{"formula": "Cr3B2", "sg": "P4/mbm, No. 127", "xc": "MACE-MPA-0 (machine-learned potential)", "formation energy [eV per atom]": -0.44}
{"formula": "SrCu2SbF8", "sg": "P-1, No. 2", "xc": "SevenNet-l3i5 (machine-learned potential)", "formation energy [eV per atom]": -2.31}
{"formula": "Zn2Pd3Pt3", "sg": "Pmmm, No. 47", "xc": "DFT (r2SCAN)", "density [g/cm³]": 14.62, "mean distance to the nearest neighbour [Å]": 2.727, "lattice constant a [Å]": 3.912, "lattice constant b [Å]": 3.927, "lattice constant c [Å]": 7.653, "mean distance from the Zn site to its 12 nearest neighbours [Å]": 2.750}
{"formula": "TiGe", "sg": "P-6m2, No. 187", "case": "keeping the SnGe lattice", "xc": "DFT (PBEsol)", "mean distance to the nearest neighbour [Å]": 2.572, "mean distance from the Ti site to its 4 nearest neighbours [Å]": 2.699}
{"formula": "Ba3Sr3Ir3Al2Ga", "sg": "Cm, No. 8", "case": "+1.6% strain along [010], no Poisson relaxation", "xc": "DFT (LDA)", "calculated band gap [eV]": 0.00}
{"formula": "KAlSe2", "sg": "I-42d, No. 122", "case": "8 GPa", "xc": "GW (G₀W₀@r2SCAN)", "calculated band gap [eV]": 4.50}
{"formula": "CsKAu2Cl8", "sg": "C2, No. 5", "xc": "DFT (PBEsol)", "remark": "doubtful", "hole mass (harmonic mean over directions) [m_e]": 3.383}
{"formula": "Zr6RuGa2", "sg": "P-62m, No. 189", "xc": "SevenNet-l3i5 (machine-learned potential)", "lowest optical phonon at the zone centre (negative if imaginary) [cm⁻¹]": 74.38}